Computed values

Calculations on the (10-11) facet of Ga6Hf10N (space group P-31m, #162) (8.7 Å thin film) with BEEF-vdW (remark: doubtful: it includes the strain energy of another functional's geometry) yield a surface energy of 2.01 J/m².